Mn3CoAs2 [P-4m2] / r2SCAN meta-GGA / resistivity times mean free path along worst axis 222 ×10⁻¹⁶ Ω m²